Calculated properties

[rev-vdW-DF2//r²SCAN+rVV10] GaF3 (amorphous), reaction Ga(acac)2* + F* → Ga vacancy + GaF(acac)2(g) at a top Ga atom (originally bonded to 5 F), A = 1.39 nm² per surface cell (remark: not checked against measurements; a state may be metastable; one site of one small amorphous model): etch product desorption energy = 2.55 eV
[r²SCAN + Boltzmann transport with a constant relaxation time] Heusler Ni2TiIn, r2SCAN-optimized geometry (remark: this method missed its lab check on Hall coefficients for a constant mean free path; the lattice has imaginary phonons at 295 K in one or more functionals; the mean Hall coefficient's sign depends on the scattering that is assumed): 295 K ordinary Hall coeff. (low field, − for electrons, + for holes) = 0.419 ×10⁻¹⁰ m³/C
[HSE06 on r²SCAN geometries] amorphous InGaZnO4, Zn atom (bonded to 4 O at 1.87 to 2.04 Å), defect-free, quenched sample 7 (remark: such values missed their lab check; a learned potential made the glass): ⁶⁷Zn NQCC (C_Q) = -25.2 MHz
[HSE06-D3(BJ)//r²SCAN+rVV10] otherwise H-covered diamond(001)-2×1, reaction H(g) + CH3* → CH2* + H2(g) (abstraction by a radical) at a surface C atom, H adsorbed on a neighbouring C atom, 1.01 nm² slab cell (remark: not checked against measurements): binding energy before reaction (negative if bound) = 0.00 eV, ΔE_rxn from the separated reactants to the separated products = -0.13 eV, reaction energy ΔE, separated reactants → adsorbed products (before desorption) = -0.19 eV, desorption energy of the gaseous product = 0.06 eV
[transition-state theory on HSE06-D3(BJ)//r²SCAN+rVV10 with a ωB97M-V cluster correction] otherwise Br-terminated Si(001)-(2×1), reaction SiH3CH3(g) → SiH2CH3* + H* (dissociative adsorption) at the two atoms of one dimer (bare Si and bare Si), lateral cell area of 2.36 nm² (remark: r2SCAN+rVV10 missed its lab check on barriers): log10 k (s⁻¹) for barrier crossing from the adsorbed state, 800 °C = 10.8, log10 k (s⁻¹) for barrier crossing from the adsorbed state, 1000 °C = 11.1
[r²SCAN on r²SCAN+rVV10 geometries] unsupported (001) nanosheet of 6 cation layers taken from the θ polymorph of Al2O3 (C2/m), indexed with a = 11.8 Å, b = 2.9 Å, c = 5.6 Å, slab cell relaxed in plane, per-area values normalized to the as-cut area, no adsorbates (remark: not checked against measurements; the film left that phase as it relaxed, and what it became depends on the search): surface excess energy per unit area relative to the parent crystal, averaged over both sides = 1.998 J/m2, energy relative to the bulk α (corundum, R-3c) phase = 409.7 meV per cation, magnitude of the vacuum-level offset between the two faces = 0.01 eV
[DD-r²SCAN] c-indium oxide, gold substituting for indium (AuIn), charge-state-specific ground-state geometry (remark: not checked against measurements): relaxation volume ΔV_rel of the 0 charge state = 2.5 Å^3, lower bound over defect orientations of the formation energy change per unit tensile biaxial strain in the (001) plane, defect charge 0 = -65 meV/%, largest (most positive or least negative) strain derivative of the formation energy among defect orientations, (001) biaxial tension, q = 0 = 2 meV/%, dE_f/dε for uniaxial stress ∥ [110] (ε > 0 in tension, q = 0, min. over orientations) = -65 meV/%, strain sensitivity of the defect formation energy under [110] uniaxial tensile stress, signed maximum over orientations (q = 0) = 66 meV/%
[rev-vdW-DF2] scission of chemisorbed CH2C(CH)CH2 into adsorbed CH2C(CH)CH and adsorbed H on CsCl-type RuSi(110) with Ru/Si termination: C–H distance in the transition state, breaking bond = 1.67 Å, modulus of the imaginary harmonic frequency of the transition structure on a rigid slab = 826 cm-1, net charge on the adsorbate at the saddle point (Bader partitioning) = -1.71 e, ZPE correction to E_a,fwd = -0.14 eV
[transition-state theory on rev-vdW-DF2//r²SCAN+rVV10] amorphous SiO2 with 4.1 OH per 100 Å² of surface, RuO4 adsorbed on a full inhibitor layer of (dimethylamino)trimethylsilane (bound by SiMe3(NMe2) + H* → SiC3H9* + C2H7N; 2.8 per nm²), less one molecule per cell,, cell footprint 1.45 nm², gas pressure set to 10 Pa (remark: not checked against measurements; one patch of a glass that a learned potential made; the slab has a lower form; with estimated vibrations): common logarithm of the fraction of sites occupied by the intact molecule at equilibrium at 250 °C, disregarding reactions = -8.7
[r²SCAN-D4//PBE0-D3(BJ)] the gas-phase reaction CoEt(CO)4 → CoEt(CO)3 + CO (remark: this method missed its lab check): ΔH_diss(298 K) of the bond = 113.9 kJ mol⁻¹
[transition-state theory on rev-vdW-DF2//r²SCAN+rVV10] otherwise H-covered Si(001)-2×1, reaction SiCl4(g) → SiCl3* + Cl* (dissociative adsorption) at the two atoms of one dimer (bare Ge and bare Ge), 2.36 nm² cell (remark: r2SCAN+rVV10 missed its lab check on barriers): log10 of the reaction rate per free site in s⁻¹ from the gas at 1 Torr and 400 °C = 0.1, log10 of the reaction rate per free site in s⁻¹ from the gas at 1 Torr and 600 °C = 0.5, log10 of the reaction rate per free site in s⁻¹ from the gas at 1 Torr and 800 °C = 0.8, log10 of the reaction rate per free site in s⁻¹ from the gas at 1 Torr and 1000 °C = 1.0, log10 k (s⁻¹) for barrier crossing from the adsorbed state, 400 °C = 8.1, log10 k (s⁻¹) for barrier crossing from the adsorbed state, 600 °C = 9.0
[r2SCAN meta-GGA] HfCuGa [P63/mmc], r2SCAN-optimized geometry (remark: the lattice has imaginary phonons at 295 K in one or more functionals): average Fermi velocity = 5.25 ×10⁵ m/s
[PBE0-D3(BJ)/SMD//B3LYP-D4] the aqueous cleavage of the Si-H bond of SiH3-H by HF2⁻, 3 further explicit waters, etchant at 1 mol/L, associative path (remark: this method missed its lab check): free energy of activation ΔG_act (25 °C, max. rise from reactants or any prior minimum) = 70.2 kJ mol⁻¹, log₁₀(k_TST/s⁻¹) per bond (25 °C, [etchant] = 1 M) = 0.5
[HSE06 ΔSCF] In-terminated InAs(001) capped with Al2O3, O atom (bonded to 3 Al at 1.74 to 1.77 Å; 5.3 Å into the amorphous Al2O3 from the interface) in a stack (remark: atoms' shifts narrowly missed their lab check; one small model of the interface): ΔBE(O 1s) vs. the amorphous Al2O3 interior mean = 0.69 eV
[HSE06 hybrid DFT] substitutional Pb on the B site (Pb_B) in freestanding monolayer h-BN (remark: depends on the cell's size; not checked against measurements): formation energy when neutral (from fcc Pb and α-B) = 7.22 eV
[optB88-vdW//rev-vdW-DF2] surface step AlCl3* + ScI3* → AlCl3I* + ScI2* on the Al/Sc-terminated (111) face of Al3Sc (remark: the same calculation in rev-vdW-DF2 missed its lab check; only an estimate, as no saddle converged; further bonds break past the saddle; the top lies below the separated reactants or products): transition-state energy relative to the separately adsorbed reactants = 0.95 eV
[CCSD(T)//ωB97X-D3(BJ)] gaseous Ge2H6, name: digermane (remark: not checked against measurements): adiabatic ionization energy (AIE) = 9.35 eV
[HISS] dangling bond of N3≡Ga• type near the SiO2 interface with both polar faces of Al0.25Ga0.75N, 0.6 Å into the Al0.25Ga0.75N from interface 1, the metal face, (0001), of Al0.25Ga0.75N against SiO2, total charge 0, reaction: Ga• + HCl → Ga-Cl + H (remark: one path at one site in one model; the released atom ends up bonded, not free; an end point may not be fully relaxed; may include a change elsewhere in the stack; more than one step, with one saddle converged; the path dips below its start; not checked against measurements): forward activation energy = 0.31 eV
[ωB97M-V/SMD//B3LYP-D4 with no outer waters] singly charged CH2N5 anion in the aqueous phase, singlet; ligand, in any protonation state: 5-aminotetrazolate: net atomic charge of the most negative donor atom from IAO population analysis = -0.46 e, max q_IAO(H) = 0.323 e
[r²SCAN+rVV10//rev-vdW-DF2] the reaction SiClN(C(CH3)(NCH(CH3)2))(CH(CH3)2)* → iPr-amd* + SiCl* on Si-terminated NiSi2(111), iPr-amd: N,N'-diisopropylacetamidinate (remark: the same calculation in rev-vdW-DF2 missed its lab check; the barrier may be too low, as DFT didn't follow the whole path): E_a from the adsorbed reactant = 0.85 eV
[rev-vdW-DF2] δ-Ni2Si(100) (axes b < a < c), Ni-terminated: cyclo[CCHCHCHCH]* → cyclo[CCCHCHCH]* + H* (remark: this method missed its lab check): E_a from the adsorbed reactant = 0.76 eV
[ωB97M-V//ωB97X-D3(BJ)] gas-phase dissociation TeMeCl⁺ → TeCl⁺ + CH3 (remark: not checked against measurements): E_diss at 0 K = 2.78 eV
[ωB97M-V/SMD//B3LYP-D4] solution-phase Si-Si bond oxidation of Si(SiH3)2(OH)-SiH3 (Si cluster model, oxidizer: H2O2, solvent: water), 1 further explicit water, etchant at 1 mol/L, multistep oxidation (remark: this method missed its lab check): free energy of activation ΔG_act (25 °C, max. rise from reactants or any prior minimum) = 123.0 kJ mol⁻¹, log₁₀(k_TST/s⁻¹) per bond (25 °C, [etchant] = 1 M) = -8.8, log k_2 (Eyring, per bond, k_2 in M⁻¹ s⁻¹, 25 °C, infinite dilution) = -8.8
[r²SCAN+rVV10] phosphosilicate glass (PSG) with P:Si = 1:8 (Si32P4O74 model), reaction P=O + H2O → P(OH)-OH of one molecule with one P=O bond, at one 1.45 Å bond picked for a low transition state and for a low product, with the attacked P bonded to 4 O, and the double bond's O to 1 P (remark: this method missed its lab check on reaction energies; the glass is a bond-switching model): Δ_rE relative to the infinitely separated molecule and glass, negative if exoergic = -0.15 eV
[DFT-LDA] ZrO2 (polar orthorhombic Pca2₁) doped with Ba on 3.12% of the cation sublattice and charge-balanced by vacancies on 1.56% of O sites, coherently strained (001) film, -3% biaxial, disorder represented by one Zr31BaO63 quasirandom cell, single ferroelectric domain, 1-axis long, 3-axis parallel to the fluorite-referenced polarization (remark: not checked against measurements): stiffness coefficient C11 = 446 GPa, stiffness coefficient C22 = 348 GPa, stiffness coefficient C33 = 389 GPa, stiffness coefficient C23 = 145 GPa, stiffness coefficient C13 = 149 GPa, stiffness coefficient C12 = 213 GPa
[ωB97M-V//ωB97X-D3(BJ)] product-side complex on the gas-phase ligand-exchange pathway from TaF5 + Si2H6 to TaHF4 + SiH3SiH2F, singlet spin state (remark: not checked against measurements): enthalpy relative to the separated reactants at 298 K = 18.1 kJ mol⁻¹
[DFT (PBEsol)] lone Ir ad-atom on Ta(100) (remark: the same calculation in r2SCAN+rVV10 missed its lab check on metal adatoms): ΔE_ads from the free atom (negative = exothermic) = -9.744 eV
[HSE06 on r²SCAN geometries] amorphous oxide of In and Zn in the atomic ratio 1:3, O atom (neighbours Zn at 1.93 Å (which has 4 O), Zn at 1.95 Å (3 O), Zn at 1.95 Å (3 O), In at 2.22 Å (5 O); 2.48 Å from the defect) at an O vacancy (charge +1; the missing O was bonded to 1 In and 3 Zn; nearest metals Zn at 2.0 Å, Zn at 2.2 Å, In at 2.4 Å, Zn at 2.8 Å and Zn at 3.4 Å) (remark: not checked against measurements; a learned potential made the glass; it may ionize in a larger cell; this form is never the stable one in HSE06): one-third of the trace of the ¹⁷O hyperfine tensor = -85.0 MHz, ¹⁷O hyperfine principal value (smallest in magnitude) = -73.0 MHz, intermediate-magnitude principal component of the oxygen-17 hyperfine interaction = -74.0 MHz, ¹⁷O hyperfine coupling A_zz (largest-magnitude principal value) = -106 MHz
[CCSD(T)//ωB97X-D3(BJ)] gaseous GeCl2, name: germanium dichloride: ionisation energy (vertical) = 10.53 eV
[ωB97M-V//ωB97X-D3(BJ)] gas-phase OH elimination from InCl2(OH)⁻ yielding InCl2⁻ (remark: not checked against measurements): E_diss at 0 K = 2.26 eV
[ωB97M-V//ωB97X-D3(BJ)] gaseous WF6(NHMe2), name: (dimethylamine)hexafluorotungsten: cation ΔE_relax (neutral geometry → loosely bound fragments) = -3.03 eV, energy change on geometry relaxation after vertical electron attachment to the neutral (anion breaks into loosely associated fragments) = -0.78 eV
[LAK on r²SCAN geometries] amorphous In-Ga-Zn oxide (In:Ga:Zn = 1:3:2), Ga atom (neighbours O at 1.78, 1.84, 1.84 and 1.95 Å; nearest metal Zn at 2.95 Å; 4.88 Å from the defect) at an O vacancy (charge +1; the missing O was bonded to 1 In and 2 Ga; nearest metals Ga at 1.8 Å, Ga at 1.9 Å, In at 2.7 Å, Zn at 3.4 Å and In at 3.5 Å) (remark: not checked against measurements; a learned potential made the glass; the isotropic part lacks core polarization; this form is never the stable one in HSE06): isotropic ⁶⁹Ga hyperfine interaction A_iso = 22.4 MHz, principal ⁶⁹Ga hyperfine coupling constant of smallest magnitude = 19.0 MHz, principal ⁶⁹Ga HFCC (middle in magnitude) = 19.6 MHz, gallium-69 principal hyperfine parameter A of largest magnitude = 28.4 MHz